{"compound": "TaBaNO₂", "space_group": "#99", "method": "DFT-PBEsol", "lowest zone-centre optic mode frequency (negative when imaginary) [cm-1]": 123.9}
{"compound": "Sn4GeSi3", "space_group": "Cm", "method": "GFN1-xTB (tight binding)", "polycrystalline longitudinal elastic wave velocity vl [km/s]": 4.438, "aggregate shear-wave velocity VS [km/s]": 2.118, "θD^el [K]": 234.4}